First-principles data

| compound | space group | system | theory | result | measured |
|---|---|---|---|---|---|
| B2 TiCo | Pm-3m | - | DFT (PBE) | lattice constant a 2.985 Å; ρ 6.667 g/cc; mean nearest-neighbour (NN) spacing 2.585 Å; average distance from Co to its 8 nearest neighbors 2.585 Å | a = 2.995 Å (CsCl type) |
| Ruddlesden-Popper Sr2TiO4 | I4/mmm | Sc substituting for Ti, 1 in 5 | DFT (PBEsol) | lattice constant a 3.913 Å; cell length c 12.52 Å; mean dopant-site bond length (CN = 6) 2.054 Å; change in cell volume per atom 1.922 % | - |